First-principles data

When rhombohedral Li<sub>2</sub>BiSbO<sub>6</sub> (space group R3) is calculated with GW (G₀W₀@PBE), the computed lowest direct band-gap energy E<sub>dir</sub> is 2.381 eV.

We ran GGA-PBE on monoclinic SnGe<sub>6</sub>SeTe<sub>6</sub> (space group Cm) (uniaxially strained by +4.5% along [100]) and found that its computed lowest direct band-gap energy E<sub>dir</sub> is 0.507 eV.

We ran HSE06@PBE on orthorhombic ordered GaP<sub>0.8</sub>As<sub>0.2</sub> (space group Imm2) (keeping the Al<sub>5</sub>P<sub>4</sub>As lattice) and found that its computed lowest direct band-gap energy E<sub>dir</sub> is 2.084 eV. Experimentally, GaP0.8As0.2 (alloy, F-43m) has a smallest direct gap of 2.44 eV (polycrystal, 1e+17 carriers per cm³, 300 K, electroreflectance).

When Li2NbAsO6 (space group R3) (+3% uniaxial strain along [0001], other dimensions held) is calculated with GGA-PBEsol, the computed lowest direct band-gap energy E<sub>dir</sub> is 2.929 eV.

We ran GGA-PBEsol on tetragonal SrAl<sub>2</sub>ZrO<sub>6</sub> (space group P4/mmm) and found that its computed lowest direct band-gap energy E<sub>dir</sub> is 2.281 eV.

When hexagonal NaLiS (space group P6<sub>3</sub>/mmc) is calculated with r2SCANh, the computed lowest direct band-gap energy E<sub>dir</sub> is 4.471 eV.

When rhombohedral ordered Ge<sub>0.125</sub>Si<sub>0.875</sub> (space group R3m) ((0001) biaxial strain, ε = -0.8%) is calculated with GFN1-xTB (tight binding), the computed lowest direct band-gap energy E<sub>dir</sub> is 0.956 eV.

We ran LDA on hexagonal ordered MoSe<sub>0.5</sub>Te<sub>1.5</sub> (space group P-6m2) (biaxially strained by -3% in the (0001) plane, cell otherwise fixed) (remark: doubtful: the gap is so narrow that the bands may be crossed or inverted) and found that its computed lowest direct band-gap energy E<sub>dir</sub> is 0.589 eV.

When trigonal BaMg<sub>2</sub>Bi<sub>2</sub> (space group P-3m1) (uniaxially strained by +2.4% along [0001]) is calculated with GGA-PBE, the computed lowest direct band-gap energy E<sub>dir</sub> is 0.630 eV.

We ran GGA-PBE on rhombohedral Cs<sub>4</sub>ZrSnI<sub>12</sub> (space group R-3m) (biaxially strained by +2.25% in the (11-20) plane, cell otherwise fixed) and found that its computed lowest direct band-gap energy E<sub>dir</sub> is 0.677 eV.

When cubic KLaHfTiO<sub>6</sub> (space group F-43m) (under an applied pressure of 4 GPa) is calculated with HSE03, the computed lowest direct band-gap energy E<sub>dir</sub> is 3.637 eV.

We ran PBEsol0 on trigonal GaAlBN<sub>3</sub> (space group P3m1) and found that its computed lowest direct band-gap energy E<sub>dir</sub> is 5.440 eV.

When tetragonal CdSn<sub>3</sub>O<sub>4</sub> (space group P4mm) is calculated with rev-vdW-DF2, the computed lowest direct band-gap energy E<sub>dir</sub> is 1.216 eV.

We ran HSEsol on tetragonal SiS<sub>2</sub> (keeping the GeS<sub>2</sub> lattice) and found that its computed lowest direct band-gap energy E<sub>dir</sub> is 4.276 eV.

When trigonal Cd<sub>6</sub>SSe<sub>3</sub>Te<sub>2</sub> (space group P3m1) is calculated with HSEsol, the computed lowest direct band-gap energy E<sub>dir</sub> is 0.801 eV.

We ran r2SCAN+D3(BJ)-ATM on rhombohedral BiGaSe<sub>2</sub>Te (space group R3m) (remark: doubtful: the gap is so narrow that the bands may be crossed or inverted) and found that its computed lowest direct band-gap energy E<sub>dir</sub> is 0.496 eV.

We ran PBE+D3(BJ) on monoclinic InPS<sub>2</sub>Te<sub>2</sub> (space group C2) ((001) biaxial strain, ε = -1%) and found that its computed lowest direct band-gap energy E<sub>dir</sub> is 0.391 eV.

When trigonal ordered Hf<sub>0.5</sub>Zr<sub>0.5</sub>Se<sub>2</sub> (space group P-3m1) ((0001) biaxial strain, ε = +0.75%) is calculated with HSE06@PBE, the computed lowest direct band-gap energy E<sub>dir</sub> is 1.942 eV.

When a 2D slab of GeSe (ε<sub>biax</sub> = +3% in plane) is calculated with GGA-PBEsol, the computed lowest direct band-gap energy E<sub>dir</sub> is 1.114 eV.

We ran HSE06@PBE on HAlO2 (space group Pmn21) and found that its computed lowest direct band-gap energy E<sub>dir</sub> is 7.875 eV.

We ran GGA-PBEsol on rhombohedral ScAlO<sub>3</sub> (space group R3c) (uniaxially strained by -2.4% along [0001]) and found that its computed lowest direct band-gap energy E<sub>dir</sub> is 4.769 eV.

We ran GGA-PBEsol on monoclinic ZrHfSiO<sub>6</sub> (space group P2) and found that its computed lowest direct band-gap energy E<sub>dir</sub> is 4.883 eV.

We ran GGA-PBEsol on a 2D slab of WRe<sub>2</sub>S<sub>3</sub>Se<sub>3</sub> and found that its computed lowest direct band-gap energy E<sub>dir</sub> is 0.477 eV.

When a 2D slab of ordered W<sub>0.25</sub>Mo<sub>0.75</sub>S<sub>2</sub> (+3% uniaxial strain along the shortest lattice vector) is calculated with HSE06@PBE, the computed lowest direct band-gap energy E<sub>dir</sub> is 2.069 eV.